First-principles data

intermetallic AuAg4Sn, (010)-cut slab, thickness t ≈ 9 Å (ordered-cell indices), In substitution at the outermost Sn sites
functional: HSE06 hybrid DFT
E_vac − EF: 4.05 eV

yttrium scandium germanide YScGe2 (space group Pmc21), (110) facet, d_slab = 9.4 Å
functional: r2SCAN meta-GGA
E_vac − EF: 3.00 eV

MgAuSb (space group F-43m), (110) surface, 13.7 Å film
functional: r²SCAN+D3(BJ)
E_vac − EF: 4.00 eV

scandium titanium phosphide ScTiP (space group P4/nmm), (101) facet, d_slab = 13.1 Å
functional: r2SCAN meta-GGA
E_vac − EF: 3.12 eV

TiWNi2Si2 (space group P21/m), (010) surface, 9.0 Å film
functional: DFT-LDA
E_vac − EF: 4.89 eV

Sc3Ru3Ge2Si (space group P-62m), (10-10) facet, d_slab = 17.9 Å
functional: DFT (PBEsol)
E_vac − EF: 4.04 eV

Zr4InGeN2 (space group P-6m2), (11-20) facet, d_slab = 4.9 Å
functional: HSE06 hybrid DFT
E_vac − EF: 3.27 eV

intermetallic FeCo4Al3 (space group P4/mmm), (110) facet, d_slab = 4.0 Å
functional: DFT (PBEsol)
E_vac − EF: 4.76 eV

Sr2Ag6Sn, (10-10) film, about 10 Å thick (on the ordered crystal's own axes)
functional: DFT (PBEsol)
E_vac − EF: 2.93 eV

ThCr2Si2-type BaRu2As2 (space group I4/mmm), (101) surface, 7.8 Å film
functional: r2SCAN meta-GGA
E_vac − EF: 4.15 eV

intermetallic ScZrIn (space group P63/mmc), (10-10) facet, d_slab = 4.3 Å
functional: vdW-DF2
E_vac − EF: 3.72 eV

ordered W0.5Mo0.5GeSi (space group P4/mmm), (110) facet, d_slab = 9.2 Å
functional: DFT (PBEsol)
E_vac − EF: 4.42 eV